Simulation summary

MgFeNi2C (P4/mmm)
functional: r2SCAN
electronic DOS in a window of about ±0.4 eV centered on the Fermi energy: 0.572 states/eV per atom
spin polarization ratio near the Fermi energy: 0.94 %
largest local magnetic moment (spin contribution): 2.390 Bohr magnetons